V_Ga near the interface of SiO2 with the (1-100) face of GaN, in GaN, 6.2 Å from interface 2, bonded to 4 N atoms
functional: hybrid DFT (HSE06)
remark: one site in one model; a metastable level; a broken-symmetry spin state; this method missed its lab check
vertical level above valence band of GaN (charge +1 to 0): 1.08 eV
relaxation energy after the vertical transition (charge +1 to 0): 0.36 eV
vertical level above valence band of GaN (charge 0 to +1): 0.36 eV
relaxation energy after the vertical transition (charge 0 to +1): 0.35 eV
mass-weighted displacement ΔQ between the charge states (+1/0): 1.8 amu^½ Å

V_Ga near the interface of HfO2 with the (0001) face of GaN, in GaN, 0.9 Å from interface 1 (GaN (0001), Ga face, against HfO2), 3 N + 1 O neighbours
functional: hybrid DFT (HSE06)
remark: one site in one model; a metastable level; includes a wider rearrangement of the stack; this method missed its lab check; includes rebonding
vertical level above valence band of GaN (charge 0 to -1): 3.81 eV
relaxation energy after the vertical transition (charge 0 to -1): 2.34 eV
vertical level above valence band of GaN (charge -1 to 0): 0.33 eV
relaxation energy after the vertical transition (charge -1 to 0): 1.14 eV
mass-weighted displacement ΔQ between the charge states (0/-1): 35.6 amu^½ Å

nitrogen vacancy (V_N) in the vicinity of the Al2SiO5/GaN(0001) interface, depth 6.1 Å in GaN, interface 2 = N-polar (000-1) GaN meeting Al2SiO5, 4 Ga nearest neighbours
functional: hybrid DFT (HSE06)
remark: one site in one model; a metastable level; this method missed its lab check
vertical level above valence band of GaN (charge 0 to -1): 3.93 eV
relaxation energy after the vertical transition (charge 0 to -1): 0.72 eV
vertical level above valence band of GaN (charge -1 to 0): 2.43 eV
relaxation energy after the vertical transition (charge -1 to 0): 0.78 eV
mass-weighted displacement ΔQ between the charge states (0/-1): 3.2 amu^½ Å